Computed values

crystal; case; theory; remark; initial-state ΔBE(Ga 1s) vs. the Ga mean in the defect-free film [eV]; initial-state contribution to the Ga 1s binding energy shift, referenced to the same atom with no defect present [eV]
non-crystalline In-Ga oxide of metal composition In:Ga = 2:1; "Ga atom (bonded to 5 O; 3.75 Å from the defect) at an O vacancy with one H 2.6 Å away (charge -1; as H on metal; the missing O was bonded to 2 In and 1 Ga; the metals nearest to the vacant site are In at 1.4 Å, In at 1.9 Å, Ga at 2.2 Å, In at 3.4 Å and In at 3.4 Å)"; r²SCAN; "not checked against measurements; a learned potential made the glass; metals trap two of the electrons, and in HSE06 such forms are almost never as stable as charge +1; without the cell's charged background, about 0.2 eV higher per unit of positive charge; with the core hole its sign may differ"; 0.36; 0.53
non-crystalline In-Ga oxide of metal composition In:Ga = 1:2; "Ga atom (bonded to 4 O; 3.42 Å from the defect) at interstitial H (charge -1; as H on metal; nearest metals In at 1.8 Å, In at 1.9 Å, Ga at 2.6 Å, Ga at 3.0 Å and Ga at 3.1 Å)"; r²SCAN; "not checked against measurements; a learned potential made the glass; usually not the lowest form at this charge; includes a lasting rearrangement of the glass; without the cell's charged background, about 0.2 eV higher per unit of positive charge; with the core hole its sign may differ"; -0.25; -0.15
a-InGaZnO (In:Ga:Zn = 1:4:1); "Ga atom (bonded to 4 O; 2.63 Å from the defect) at interstitial H (charge +1; as a hydroxyl; nearest metals Ga at 2.3 Å, Ga at 2.6 Å, In at 2.7 Å, Zn at 3.0 Å and Ga at 3.2 Å)"; r²SCAN; "not checked against measurements; a learned potential made the glass; without the cell's charged background, about 0.2 eV higher per unit of positive charge; with the core hole its sign may differ"; 0.45; 0.27
non-crystalline Ga2O3; "Ga atom (bonded to 6 O; 3.13 Å from the defect) at an O vacancy (charge +2; the missing O was bonded to 3 Ga; nearest metals Ga at 2.1 Å, Ga at 2.1 Å, Ga at 2.2 Å, Ga at 3.1 Å and Ga at 3.1 Å)"; r²SCAN; "not checked against measurements; a learned potential made the glass; without the cell's charged background, about 0.2 eV higher per unit of positive charge; with the core hole its sign may differ"; -0.05; 0.27
non-crystalline Ga-Zn oxide of metal composition Ga:Zn = 1:1; "Ga atom (bonded to 4 O; 2.92 Å from the defect) at interstitial H (charge +1; as a hydroxyl; nearest metals Zn at 2.3 Å, Ga at 2.6 Å, Ga at 2.6 Å, Zn at 2.6 Å and Zn at 2.7 Å)"; r²SCAN; "not checked against measurements; a learned potential made the glass; without the cell's charged background, about 0.2 eV higher per unit of positive charge; with the core hole its sign may differ"; 0.24; 0.18
non-crystalline In-Ga oxide of metal composition In:Ga = 1:5; "Ga atom (bonded to 5 O; 3.71 Å from the defect) at interstitial H (charge -1; as a hydroxyl; nearest metals Ga at 2.3 Å, Ga at 2.5 Å, Ga at 2.6 Å, Ga at 2.7 Å and Ga at 2.7 Å)"; r²SCAN; "not checked against measurements; a learned potential made the glass; metals trap two of the electrons, and in HSE06 such forms are almost never as stable as charge +1; includes a lasting rearrangement of the glass; without the cell's charged background, about 0.2 eV higher per unit of positive charge; with the core hole its sign may differ"; 0.26; 0.16
non-crystalline In-Ga oxide of metal composition In:Ga = 3:1; "Ga atom (bonded to 4 O; to 5 O without the defect; 2.10 Å from the defect) at an O vacancy (charge +2; the missing O was bonded to 2 In and 2 Ga; nearest metals Ga at 2.0 Å, Ga at 2.1 Å, In at 2.6 Å, In at 2.7 Å and In at 3.6 Å)"; r²SCAN; "not checked against measurements; a learned potential made the glass; without the cell's charged background, about 0.2 eV higher per unit of positive charge; with the core hole its sign may differ"; 0.33; 0.12
non-crystalline Ga-Zn oxide of metal composition Ga:Zn = 2:1; "Ga atom (bonded to 4 O; 4.00 Å from the defect) at interstitial H (charge -1; as H on metal; nearest metals Zn at 1.6 Å, Ga at 1.9 Å, Ga at 2.9 Å, Ga at 2.9 Å and Ga at 3.0 Å)"; r²SCAN; "not checked against measurements; a learned potential made the glass; usually not the lowest form at this charge; without the cell's charged background, about 0.2 eV higher per unit of positive charge; with the core hole its sign may differ"; -0.17; -0.51